First-principles data

crystal, symmetry, system, method, remark, E_trap [eV]
AgBSe2, I-42d, self-trapped hole (STH), r2SCAN meta-GGA, no self-trapped carrier was found, 0.00